First-principles data

At the HSE06 on r2SCAN geometries level, BAs (F-43m) with Be on 3.12% of the B sites (1.1×10²¹ cm⁻³) (periodic array of neutral dopants, at the undoped r2SCAN lattice, no spin-orbit coupling) (remark: not checked against measurements) shows a VBM position above E_F in the charged, jellium-compensated undoped cell with the same hole count of 0.392 eV.

At the HSE06 level, polar orthorhombic (Pca21) HfO2 with Y on 3.12% of the cation sites and F on 1.56% of the anion sites (stress-free, one quasi-random Hf31YO63F cell) (remark: not checked against measurements) shows an a-axis lattice parameter of 5.253 Å, a b lattice parameter of 5.044 Å and a lattice parameter c of 5.075 Å.

At the r2SCAN level, a F_i center in hexagonal VN (P-6m2, No. 187) (most favorable position, F surrounded by 3 V and 6 N atoms) shows a lowest of the three local vibrational mode energies of F (host atoms fixed) of 53 meV, a ħω_2 of F in the frozen host (ω_1 ≤ ω_2 ≤ ω_3) of 102 meV and an energy of the highest of the three local vibrational modes of F in a frozen host lattice of 102 meV.

At the r2SCAN level, an excess Co atom in non-crystalline As2Se3 (in the -1 charge state, mean over the most stable site of each cell) (remark: a learned potential made the glass; the guest binds to a flaw of the glass in some cells) shows an atoms-in-molecules (AIM) charge on Co of 0.60 e and a net spin magnetization of 2 μ_B.

According to DD-RSH-CAM, Bi on Ge's site in Ge4Se3S (P-1) (an ordered alloy, on the 2i site with 1 S + 2 Se neighbours at a mean 2.53 Å) has a Bi–S nearest-neighbour bond length for charge +1 of 2.62 Å, a Bi dopant offset from the lattice site at q = +1 of 0.16 Å, a Bi–Se nearest-neighbour bond length for charge -1 of 2.84 Å and a Bi dopant offset from the lattice site at q = -1 of 0.52 Å.

At the r2SCAN level, a Zn atom (bonded to 5 O; to 4 O without the defect; 3.74 Å from the defect) at interstitial H (charge -1; as a hydroxyl; nearest metals Zn at 2.4 Å, Ga at 2.4 Å, Zn at 2.5 Å, Zn at 2.7 Å and Zn at 2.7 Å) in non-crystalline Ga-Zn oxide of metal composition Ga:Zn = 1:5 (remark: not checked against measurements; a learned potential made the glass; metals trap two of the electrons, and in HSE06 such forms are almost never as stable as charge +1; includes a lasting rearrangement of the glass; without the cell's charged background, about 0.2 eV higher per unit of positive charge; with the core hole its sign may differ) shows a Zn 1s binding energy shift without final-state effects, relative to the Zn average in the defect-free film of -0.10 eV and a ΔE_B(Zn 1s, initial state) with respect to the same site in the defect-free cell of -0.24 eV.

According to r2SCAN, an extra Mo atom in amorphous Hf2Si2O5N2 (charge 0, mean over cells) (remark: a learned potential made the glass) has a Bader charge on the molybdenum (Mo) atom before migration of 0.95 e, a M_tot at the migration IS of 1 μ_B, a nearest-neighbour distance of Mo in the initial state of migration of 2.06 Å and a deformation energy of the glass, initial site of the hop of 3.79 eV.

According to HSE06 on r2SCAN geometries, an O atom (bonded to 2 Ga and 1 Zn; 3.72 Å from the defect) at an O vacancy (charge 0; the missing O was bonded to 1 In, 1 Ga and 2 Zn; nearest metals Ga at 1.7 Å, Zn at 2.0 Å, In at 2.4 Å, Zn at 2.5 Å and Ga at 3.2 Å) in amorphous indium gallium zinc oxide with an atomic ratio of In:Ga:Zn = 3:2:1 (remark: such values missed their lab check; a learned potential made the glass) has a C_Q(¹⁷O) of 5.66 MHz.

At the rev-vdW-DF2 on r2SCAN+rVV10 geometries level, one N2 molecule in non-crystalline GeS2 (remark: not checked against measurements; a learned potential made the glass) shows an incorporation energy at the lowest-energy site (relative to the isolated gas species, negative if bound, median of 5 supercells) of -0.19 eV.

At the HSE06 ΔSCF on r2SCAN+rVV10 geometries level, a surface Si atom (bonded to 4 Si, and to Cl of the adsorbate; 0.1 Å above the adsorbate-free surface's top heavy atom) beside intact adsorbed HfCl4 on (2×2) adatom and rest-atom reconstruction of bare Si(111) (surface coverage 0.65 nm⁻²) (remark: its lab check passed, but had no case like this; the real surface's full reconstruction is left out; partly dissociated, with a bond stretched by over 18%; at best metastable, as a reacted form is lower) shows a Si 2p3/2 BE (vs. E_vac of the adsorbate-free surface, one-point calibration to experiment) of 105.18 eV and a Si 2p3/2 chemical shift referenced to the substrate's own Si 2p3/2 line of 1.08 eV.

At the r2SCAN on r2SCAN+rVV10 geometries level, the reaction Hf-O + NH3 → Hf-NH2 + H-O of one molecule with one Hf-O bond in non-crystalline HfAl2O5 (lowest located in a site search for this bond type) (remark: barely checked against measurements; a learned potential made the glass; probably about 0.2 eV too low, to judge by coupled cluster on molecules; the search is unsure in glasses with a metal; the molecule may have easier ways to react; the attacked bond doesn't fully break; a higher saddle may lie on the way) shows a saddle-point energy (isolated molecule + pristine glass taken as zero) of 0.24 eV.

According to harmonic transition-state theory on r2SCAN+rVV10//rev-vdW-DF2, the reaction MeCpH* → (MeCp)* + H* on Si-terminated HfSi(210) (axes b < c < a) (MeCpH: 1-methylcyclopentadiene) (remark: the same calculation in rev-vdW-DF2 missed its lab check on barriers; the saddle is mainly another motion than the bond's breaking) has a base-10 logarithm of the forward reaction rate constant in s⁻¹ at 200 °C of 6.7, a base-10 logarithm of the forward reaction rate constant in s⁻¹ at 300 °C of 7.9, a base-10 logarithm of the forward reaction rate constant in s⁻¹ at 400 °C of 8.7, a log10 of the reverse rate coefficient in s⁻¹ per surface site at 300 °C, for unit coverages of the reacting species of 1.6 and a log10 γ at 300 °C, γ = reaction probability per gas-surface collision of 0.0.

According to RPBE//rev-vdW-DF2, atomic iodine on the silicon-terminated (112) face of tetragonal WSi2 precovered with fluorine at 14.5 atoms/nm² (1.24 nm² surface supercell) (remark: the same calculation in rev-vdW-DF2 missed its lab check on clean surfaces; the surface itself rearranges; the layer rearranges into a higher form than its reference, and a lower one may exist; an adsorbed state may be short-lived; the layer has a lower arrangement that the search missed; may include a further rebuilding of the surface) has an adsorption energy (negative values indicate binding) of -1.02 eV and an E_ads − E_ads(clean surface), positive if weaker of 1.33 eV.

At the r2SCAN molecular dynamics level, the recoil ejection of Hf(NH3) from the surface of aminated monoclinic HfO2(001), with 3.8 bridging NH2 and 3.8 bridging OH per nm², then modified (added HF: 0.9 per nm²) (19.27 eV recoil of Hf(NH3) as a whole along the outward surface normal, 5 Hf-O and 1 Hf-F bonds to the surface, Hf 2.72 Å below the highest atom, 1.06 nm² cell, 0 K, single trajectory, departing fragment = kicked atoms plus any ligands still attached, minus any atoms that broke away) (remark: may be off, as the trajectory didn't conserve energy well) shows a rise of the leaving fragment at t = 130.3 fs of 3.52 Å, a rise of the leaving fragment at t = 161.8 fs of 4.01 Å, a rise of the leaving fragment at t = 196.3 fs of 4.51 Å, a rise of the leaving fragment at t = 241.3 fs of 5.01 Å, a rise of the leaving fragment at t = 292.3 fs of 5.51 Å and a rise of the leaving fragment at t = 347.8 fs of 6.01 Å.

At the HSE06 level, a Co_Pb center in galena (PbS) (Fm-3m, No. 225) (atoms exchanged with reservoirs of the pure elements) (remark: a hybrid suits this metal reservoir poorly; not checked against measurements) shows a formation energy (E_F = E_g/2) of 0.13 eV, a q minimizing the formation energy E_f(q) at E_F = E_g/2 above the VBM of 0.00 e and a formation energy at the VBM for charge state 0 of 0.13 eV.

At the binary-encounter-Bethe (BEB) theory on G0W0 levels//ωB97X-D3(BJ) level, gaseous ZrF3 (name: zirconium trifluoride) (remark: not checked against measurements) shows a k_ion (Maxwellian electrons, k_BT = 2 eV) of 2.5e-16 m³/s, a k_ion (Maxwellian electrons, k_BT = 3 eV) of 1.5e-15 m³/s, a k_ion (Maxwellian electrons, k_BT = 5 eV) of 8.5e-15 m³/s and a k_ion (Maxwellian electrons, k_BT = 10 eV) of 4.5e-14 m³/s.